DFT results

* cubic K2SnBr6 (Fm-3m): HSE06 calculated band gap 2.14 eV